Simulation summary

Calculations on ordered MgGe₀.₅Si₀.₅N₂ (Pc) (under uniaxial strain of -0.75% in the [010] direction) with PBE yield a volume per atom of 11.4 Å³ per atom.